triclinic C28H12F4N4O2S2 (space group P-1, no. 2) / r²SCAN+D3(BJ) (remark: doubtful: two programs disagree under rVV10) / effective mass of electrons: 1.85 mₑ
monoclinic Hf2GeSiO8 (space group P2/m, no. 10) / optB88-vdW / effective mass of electrons: 0.44 mₑ
tetragonal Sr2PbO4 (space group I4/mmm, no. 139) / BEEF-vdW / effective mass of electrons: 0.42 mₑ
monoclinic Sn3SiS4Se4 (space group P2/m, no. 10), +0.75% isotropic strain within the (100) plane / mBJ / effective mass of electrons: 0.47 mₑ
orthorhombic Cs3NbSe2Te2 (space group Fmm2, no. 42) / optB88-vdW / effective mass of electrons: 0.85 mₑ
tetragonal CsBe4As3 (space group P4/mmm, no. 123) / PBEsol / effective mass of electrons: 0.35 mₑ
orthorhombic Ca3SnF2 (space group Cmcm, no. 63) / SG4 (remark: doubtful) / effective mass of electrons: 0.56 mₑ
monoclinic K3Ag2AuAs2 (space group C2/m, no. 12), +1.2% isotropic strain within the (001) plane / r2SCAN / effective mass of electrons: 0.29 mₑ
monoclinic Cd2Pb4I11Br (space group Pm, no. 6) / r²SCAN+rVV10 / effective mass of electrons: 0.68 mₑ
trigonal Ge4Sn2STe5 (space group P3m1, no. 156) / PBEsol (remark: doubtful: the gap is so narrow that the bands may be inverted) / effective mass of electrons: 0.18 mₑ
triclinic C18H4Cl4As4S4 (space group P-1, no. 2) / rVV10 / effective mass of electrons: 2.41 mₑ
Ca2Ga2O5 (space group Ima2), +2% biaxial strain in the (001) plane / PBEsol / effective mass of electrons: 0.29 mₑ
triclinic C20H16Br2 (space group P-1, no. 2), -0.75% isotropic strain within the (001) plane / r²SCAN+rVV10 / effective mass of electrons: 1.47 mₑ
monoclinic K2ZrTiO6 (space group Cm, no. 8), -0.8% strain applied along the [100] axis / HSE06 / effective mass of electrons: 1.50 mₑ
orthorhombic SrH2F4 (space group Fddd, no. 70), lattice fixed to that of CaH2F4 / GLLB-SC / effective mass of electrons: 0.61 mₑ
triclinic Cu2Ga4S6IBr (space group P1, no. 1), at 4.5 gigapascals / PBEsol / effective mass of electrons: 0.23 mₑ
beta-berlinite (AlPO4) / HSE06 / effective mass of electrons: 0.54 mₑ
AuGaGeSe4 (space group I-4) / GAM / effective mass of electrons: 0.11 mₑ
monoclinic CsAlS2 (space group C2/c, no. 15) / GLLB-SC / effective mass of electrons: 0.38 mₑ
triclinic C10H14MgN4O8 (space group P-1, no. 2), at 2 gigapascals / rVV10 (remark: doubtful) / effective mass of electrons: 2.48 mₑ
trigonal SrPb2Te3 (space group P-3m1, no. 164), lattice fixed to that of SrSn2Te3 / rVV10+SOC / effective mass of electrons: 0.07 mₑ
orthorhombic Cs4Ag2PAs (space group Amm2, no. 38), -1.6% isotropic strain within the (100) plane / r2SCAN (remark: doubtful) / effective mass of electrons: 0.40 mₑ
monoclinic C4OS5 (space group Pc, no. 7), at 2 gigapascals / r²SCAN+D3(BJ)-ATM+SOC / effective mass of electrons: 1.51 mₑ
rhombohedral Ge2S3H2 (space group R-3, no. 148), +1.5% (0001) biaxial strain, out-of-plane dimension fixed / rev-vdW-DF2 / effective mass of electrons: 0.77 mₑ
2H-WSe2 (space group P63/mmc, no. 194), under +2.25% shear between [1-100] and [11-20] / LDA (remark: doubtful) / effective mass of electrons: 0.44 mₑ
CO2 (space group Pa-3), at 0.5 GPa / r²SCAN+D3(BJ) / effective mass of electrons: 0.71 mₑ
triclinic C14H12N2O4 (space group P-1, no. 2), at 1.5 gigapascals / GLLB-SC (remark: doubtful: the cell's symmetry or starting geometry may have kept it from a lower structure) / effective mass of electrons: 3.36 mₑ
monoclinic K2Se5 (space group C2/m, no. 12) / MGGAC / effective mass of electrons: 0.65 mₑ
hexagonal BN / non-SCC DFTB+LJ (tight binding) / effective mass of electrons: 0.56 mₑ
monoclinic Sr4BiBr5 (space group C2/m, no. 12) / r2SCAN / effective mass of electrons: 0.37 mₑ
Lu2S2Te (space group P-3m1) / SOGGA / effective mass of electrons: 0.34 mₑ
Ta2O5 (space group Pbam), +2% uniaxial strain along [100] / mBJ / effective mass of electrons: 0.83 mₑ